Simulation summary

[r2SCAN] GaInTe in Imma, #74: bulk modulus K = 29 GPa
[HSE06] LaN2 in P-1, #2: cell volume per atom = 15 Å^3/atom
[r²SCAN+U+rVV10] LuO4W in P-1, #2: volumetric mass density = 9.56 g/cm^3, formation energy with respect to competing phases = 110 meV/atom
[r2SCAN] GeHfSe in P4/nmm, #129: volumetric mass density = 9.72 g/cm^3, formation energy with respect to competing phases = -27 meV/atom, electronic DOS g(EF) = 0.11 per eV per atom; vs measured: density 9.8 g/cm³ (tetragonal, X-ray density from lattice parameters)
[phonons alone in r²SCAN, at 300 K] SrMgIn3 in I-4m2: electron MFP at 300 K from r²SCAN = 14.3 nm
[r2SCAN] As3In5S3 in Pmm2, #25: lattice thermal conductivity along the most conductive direction at 300 K (BTE, r2SCAN) = 7.42 W/m·K, lattice thermal conductivity enhancement on isotopic purification at 300 K (r2SCAN) = 0.21 %
[r2SCAN] Bi2OSr4 in I4mm, #107: magnetization M = 0.0 μB per atom
[HSE06+D3] CuPt2S4 in P2/m, #10: calculated min. direct gap = 1.35 eV, volumetric mass density = 8.03 g/cm^3, formation energy with respect to competing phases = -16 meV/atom
[HSE06] Ba3NaO21Ta3Ti5 in Cmc21, #36: calculated min. direct gap = 3.86 eV
[r2SCAN] Cu2S2Se2SiZn in Pmn21, #31: piezoelectric d coefficient for hydrostatic loading = 0.5 pC/N, algebraically smallest principal piezoelectric strain constant under a polar-axis field = -0.65 pC/N, highest piezoelectric charge constant in shear = 1.9 pC/N, largest squared coupling factor of the thickness-shear mode = 0.2 %
[Boltzmann equation in r²SCAN+U] NiO4Te in P21/c, #14 (remark: without scattering by spins): ratio of maximum to minimum directional lattice thermal conductivity at 300 K from the Boltzmann transport equation with r2SCAN+U = 1.63, lattice thermal conductivity along the least conductive direction at 300 K (BTE, r2SCAN+U) = 15.82 W/m·K, average lattice thermal conductivity at 300 K (r2SCAN+U) = 19.51 W/m·K
[r²SCAN+rVV10] InSb2Se3 in P-3m1 (remark: only rough, in a semimetal): intermediate-to-maximum principal plasma frequency ratio = 0.73
[r²SCAN+rVV10] orthorhombic Ba2O4Si: bulk modulus K = 85 GPa
[r²SCAN+rVV10] Ni2Sc3 in P4/mbm, #127: signed spin polarisation of the current (majority +, minority −) = 0.00 %, RMS Fermi velocity vF,rms = 2.49 10⁵ m/s, smallest unscreened plasma frequency for any polarisation direction = 2.22 eV, ρλ = 19.2 10⁻¹⁶ Ω m², ρ0λ along the optimal transport axis = 12.8 10⁻¹⁶ Ω m², ρλ along the worst axis = 25.6 10⁻¹⁶ Ω m²
[r²SCAN+DMFT at 600 K with J = 0.3 eV and a fixed double counting, paramagnetic, with an assumed rate for phonons] Co3Fe2Ge in P-3m1, #164, j: 0.3, double counting: fixed, bands: r2scan, kelvin: 600: DMFT resistivity in the paramagnetic state at 600 K = 65.9 μΩ-cm
[r2SCAN] NiOsF6 in R-3: shear elastic modulus = 27 GPa, Young modulus = 68 GPa